First-principles data

titanium triselenide in P2$_1$/m, No. 11, p-type transport | HSE06 with spin–orbit coupling | S (300 K, doping 1e+18 cm⁻³) 489 μV K⁻¹ | S (300 K, doping 1e+19 cm⁻³) 294 μV K⁻¹ | S (300 K, doping 1e+20 cm⁻³) 113 μV K⁻¹ | S (300 K, doping 1e+21 cm⁻³) 42 μV K⁻¹
GST-124 in Pbam, No. 55, p-type transport | HSE06 with spin–orbit coupling | S (300 K, doping 1e+18 cm⁻³) 550 μV K⁻¹ | S (300 K, doping 1e+19 cm⁻³) 353 μV K⁻¹ | S (300 K, doping 1e+20 cm⁻³) 159 μV K⁻¹ | S (300 K, doping 1e+21 cm⁻³) 39 μV K⁻¹
MgAg$_2$GeS$_4$ in I$\bar{4}$, No. 82, negative charge carriers (e⁻) | r2SCAN with spin–orbit coupling | S (300 K, doping 1e+18 cm⁻³) -306 μV K⁻¹ | S (300 K, doping 1e+19 cm⁻³) -131 μV K⁻¹ | S (300 K, doping 1e+20 cm⁻³) -36 μV K⁻¹
lithium azide in C2/m, No. 12, negative charge carriers (e⁻) | r2SCAN with spin–orbit coupling | S (300 K, doping 1e+18 cm⁻³) -598 μV K⁻¹ | S (300 K, doping 1e+19 cm⁻³) -400 μV K⁻¹ | S (300 K, doping 1e+20 cm⁻³) -212 μV K⁻¹ | S (300 K, doping 1e+21 cm⁻³) -93 μV K⁻¹
thortveitite-type dizinc pyrophosphate, p-type transport | HSE06 with spin–orbit coupling | S (300 K, doping 1e+18 cm⁻³) 564 μV K⁻¹ | S (300 K, doping 1e+19 cm⁻³) 367 μV K⁻¹ | S (300 K, doping 1e+20 cm⁻³) 178 μV K⁻¹ | S (300 K, doping 1e+21 cm⁻³) 49 μV K⁻¹
SnZrSrBaO$_6$ in F$\bar{4}$3m, No. 216, p-type transport | r2SCAN with spin–orbit coupling | S (300 K, doping 1e+18 cm⁻³) 733 μV K⁻¹ | S (300 K, doping 1e+19 cm⁻³) 535 μV K⁻¹ | S (300 K, doping 1e+20 cm⁻³) 339 μV K⁻¹ | S (300 K, doping 1e+21 cm⁻³) 155 μV K⁻¹
Y$_2$SrS$_4$ in Pnma, No. 62, negative charge carriers (e⁻) | HSE06 with spin–orbit coupling | S (300 K, doping 1e+18 cm⁻³) -428 μV K⁻¹ | S (300 K, doping 1e+19 cm⁻³) -236 μV K⁻¹ | S (300 K, doping 1e+20 cm⁻³) -83 μV K⁻¹
ordered Hg$_{0.25}$Zn$_{0.75}$S in Pmn2$_1$, No. 31, p-type transport | r2SCAN with spin–orbit coupling | S (300 K, doping 1e+18 cm⁻³) 526 μV K⁻¹ | S (300 K, doping 1e+19 cm⁻³) 333 μV K⁻¹ | S (300 K, doping 1e+20 cm⁻³) 168 μV K⁻¹ | S (300 K, doping 1e+21 cm⁻³) 64 μV K⁻¹